DFT results

mBJ predicts that rhombohedral sodium lutetium sulfide (R-3m, rhombohedral) (ε_biax = +3% in the (0001) plane, all other strains zero) has a calculated smallest direct gap of 4.485 eV. DFT (r2SCAN) gives BeO2 (Pa-3) (remark: without LO-TO splitting) a highest zone-center phonon of 964 cm⁻¹. hybrid DFT (HSE06) gives cubic GaLaSiY (F-43m, cubic) a volume of 24.2 Å³ per atom. revPBE0 predicts that orthorhombic AsPRu (Pmn2_1, orthorhombic) has a calculated band gap of 1.74 eV. In experiments on AsPRu (phase not stated), the optical gap is 0.8 eV (298 K, approximate, sintered powder, diffuse reflectance). DFT-PBEsol predicts that orthorhombic InK3P2 (Ibam, orthorhombic) has a volume of 30.9 Å³ per atom. HSEsol gives trigonal MoSe8Sn2W (P3m1, trigonal) a calculated band gap of 0.00 eV. DFT (r2SCAN) gives ScVO4 (P2/c) (-0.8% uniaxial strain along [010]) a lowest optical phonon at the zone centre (negative if imaginary) of 84.45 cm⁻¹, a mean electronic relative permittivity of 6.045 and a long-wavelength refractive index (mean over directions) of 2.459. r²SCAN+SOC gives orthorhombic Cu2HfRb2S4 (C222, orthorhombic) (+1.5% [001] uniaxial strain) a calculated band gap of 2.44 eV. CHGNet 0.3.0+D3(BJ) (machine-learned potential) gives hexagonal elemental fluorine (P6_3/m, hexagonal) (1 GPa) (remark: doubtful: it relaxed to a cell whose proportions differ from the given one's by over 8%) a lowest optical phonon at the zone centre (negative if imaginary) of 79.39 cm⁻¹. DFT (r2SCAN) predicts that NaLiAl2Te4 (I-4) has a volume of 32.4 Å³ per atom. hybrid DFT (HSE06) gives cubic Cu2Pt (Fm-3m, cubic) a calculated band gap of 0.00 eV. PET-OMat-S (machine-learned potential) predicts that TaCuGe (P63/mmc) has a bulk modulus of 157 GPa. DFT-PBEsol gives cubic Ba2O6SeZn (Fm-3m, cubic) a volume of 12.5 Å³ per atom. PET-MAD-S 1.6 (machine-learned potential) gives orthorhombic NWZr (Imma, orthorhombic) a bulk modulus of 220 GPa. DFT (LDA) predicts that half-Heusler GeHfPt (+1.2% [001] uniaxial strain) (remark: without LO-TO splitting) has a highest zone-center phonon of 187 cm⁻¹. DFT-PBEsol gives monoclinic ordered Sn0.5Ge1.5C (Cm, monoclinic) (2 GPa) (remark: without LO-TO splitting) a highest zone-center phonon of 1035 cm⁻¹.